{"compound": "PdMoTiHf", "space_group": "P4mm", "method": "DFT-r2SCAN", "lattice constant a [Å]": 3.249, "lattice constant c [Å]": 6.389, "density [g/cm³]": 10.56, "mean distance to the nearest neighbour [Å]": 2.765, "shortest distance between two atoms [Å]": 2.702}